Simulation summary

r2SCAN run on CmTaO4 (C2/c, monoclinic) finished: cell volume per atom = 13.1 Å³/atom